Calculated properties

Calculations on S1 Se1 Ti2 in Pmc21 with PBEsol yield an E_form of -1.36 eV atom⁻¹.